Calculations on a (001)-oriented Mg<sub>4</sub>Co surface in C2/c (3.9 Å film) with DFT-LDA yield a magnetic moment of 0.2 μB/atom.
Calculations on Ta<sub>2</sub>MoO<sub>6</sub> in C2/m with HSE06 hybrid DFT yield a magnetic moment of 0.4 μB/atom.